Computed values

MgGeO3 [C2/m], (100) surface, 18.5 Å film
functional: revPBE
ionization energy: 7.65 eV

zinc-blende SiGe, (110) surface plane, H-terminated 11.9 Å slab
functional: DFT-HSE06
ionization energy: 4.87 eV

lead oxide (PbO) [Pmn2_1, No. 31], 2D slab, 4 layers thick
functional: vdW-DF2
ionization energy: 4.59 eV

potassium scandium oxide (KScO2) [R-3m, No. 166], (11-20) surface plane, film thickness 4.8 Å
functional: DFT (LDA)
ionization energy: 3.99 eV

MgZn2Se3 [Imm2], (010) surface, 12.2 Å film
functional: DFT-PBEsol
ionization energy: 6.03 eV

Li2KPS4 [I-42m, No. 121], (100) surface plane, film thickness 16.3 Å
functional: DFT-PBEsol
ionization energy: 5.65 eV

Al2SeS [P6_3mc, No. 186], 2D slab, 3 layers thick
functional: PBEsol+D3(BJ)
remark: doubtful
ionization energy: 5.71 eV

alpha-Al2O3 [R-3c, No. 167], (0001) surface plane, film thickness 8.7 Å
functional: PBEsol+D3(BJ)
ionization energy: 6.55 eV

MoW2S3Se3, 2D slab
functional: DFT-PBEsol
remark: doubtful
ionization energy: 5.34 eV

wurtzite GaSb, (11-20) surface plane, film thickness 6.5 Å
functional: DFT-PBEsol
ionization energy: 4.96 eV
experiment: GaSb (F-43m): ionisation energy = 4.8 eV (photoemission threshold)

CdZn4Se5 [I-4m2], (100) surface, 4.0 Å film
functional: DFT-PBE
ionization energy: 5.68 eV

MgGeAs2 [I-42d], (110) surface, 4.2 Å film
functional: DFT-r2SCAN
ionization energy: 5.61 eV

NiClBr [R3m, No. 160], 2D slab, 1L nanosheet
functional: DFT (LDA)
remark: doubtful
ionization energy: 5.79 eV

Pt4Se5S3, 2D slab
functional: rSCAN
remark: doubtful
ionization energy: 6.10 eV

zirconium tin sulfide (ZrSn2S6), 2D slab
functional: DFT-r2SCAN
ionization energy: 6.98 eV

PbBrI [R3m], sheet, 3 layers
functional: rSCAN
remark: doubtful
ionization energy: 6.47 eV

GeSi5 [Imm2, No. 44], (010) surface plane, H-terminated 11.6 Å slab
functional: DFT-PBE
ionization energy: 4.59 eV

BN, Si replacing B in a sheet, 1/16 substitution
functional: DFT-HSE06
remark: doubtful
ionization energy: 5.26 eV

SnGeS4 [I4_1/a, No. 88], 2D slab, 3 layers thick
functional: DFT (LDA)
ionization energy: 5.92 eV

zinc-blende GaN [F-43m, No. 216], (110) surface plane, film thickness 4.8 Å
functional: DFT-PBE
ionization energy: 5.57 eV
experiment: GaN (P63mc): ionisation energy = 7.5 eV (p-type; sum of electron affinity and band gap)

GeAsSe, In replacing Ge (site 2 of 2) in a sheet, 1/8 substitution
functional: r2SCAN+D3(BJ)
ionization energy: 5.86 eV

zinc-blende BeTe, (110) surface plane, film thickness 11.9 Å
functional: DFT-PBEsol
ionization energy: 5.24 eV

ZnCd2S2Se [I-4m2, No. 119], (100) surface plane, film thickness 6.1 Å
functional: PBEsol+D3
ionization energy: 5.65 eV

BaSnS2 [P21/c], (010) surface, 17.8 Å film
functional: DFT (LDA)
ionization energy: 3.83 eV